* isolated B atom on pristine Pnma-NiSi(010) (b < a, c): transition-state theory on r2SCAN+rVV10 (remark: this method missed its lab check on barriers; it lies within the top layers, so is no ordinary adatom; probably depends on the cell's size; the thin slab distorts; the surface is metastable, as it has a lower form; the prefactor is assumed, and may be tenfold off) adatom hop rate per path along the second-easiest diffusion direction at 25 °C 5.6e-09 s⁻¹, adatom hop rate per path along the second-easiest diffusion direction at 100 °C 0.00011 s⁻¹, adatom hop rate per path along the second-easiest diffusion direction at 250 °C 8.1 s⁻¹, adatom hop rate per path along the second-easiest diffusion direction at 400 °C 4200 s⁻¹
* single magnesium adatom on the germanium (100)-(2×1) surface with one hydrogen atom bonded to every dimer atom: transition-state theory on r2SCAN+rVV10 (remark: this method missed its lab check on barriers; the prefactor is assumed, and may be tenfold off) adatom hop rate per path along the second-easiest diffusion direction at 25 °C 5e+08 s⁻¹, adatom hop rate per path along the second-easiest diffusion direction at 100 °C 3e+09 s⁻¹, adatom hop rate per path along the second-easiest diffusion direction at 250 °C 2.4e+10 s⁻¹, adatom hop rate per path along the second-easiest diffusion direction at 400 °C 7.4e+10 s⁻¹
* individual Pd atom on an uncovered GaAs(110) substrate: transition-state theory on rev-vdW-DF2 with r2SCAN+rVV10's prefactor (remark: the same calculation in r2SCAN+rVV10 missed its lab check on barriers; it lies within the top layers, so is no ordinary adatom; the saddle lies beneath the surface) adatom hop rate per path along the second-easiest diffusion direction at 25 °C 6.9e-06 s⁻¹, adatom hop rate per path along the second-easiest diffusion direction at 100 °C 0.020 s⁻¹, adatom hop rate per path along the second-easiest diffusion direction at 250 °C 180 s⁻¹, adatom hop rate per path along the second-easiest diffusion direction at 400 °C 29000 s⁻¹
* a single Sb adatom on bare NiAl(110): transition-state theory on rev-vdW-DF2 with r2SCAN+rVV10's prefactor (remark: the same calculation in r2SCAN+rVV10 missed its lab check on barriers) adatom hop rate per path along the second-easiest diffusion direction at 25 °C 510 s⁻¹, adatom hop rate per path along the second-easiest diffusion direction at 100 °C 42000 s⁻¹, adatom hop rate per path along the second-easiest diffusion direction at 250 °C 6.5e+06 s⁻¹, adatom hop rate per path along the second-easiest diffusion direction at 400 °C 1.1e+08 s⁻¹